Simulation summary

Formula  Space group  System  Theory  Result
Ru5Ir4  I4/mmm  (301) surface  DFT (r2SCAN)  work function Φ 5.2 eV
YbHf2Zr2N4  No. 12  -  DFT (r2SCAN)  formation energy from the elements -1.7 eV/atom
beta-LiAsSe2  -  -  vdW-DF3-opt2  magnetic moment per atom 0.0 Bohr magnetons per atom
(10-12) ScAl2B6 surface  No. 191  -  DFT (r2SCAN)  E_surf 2.0 J/m²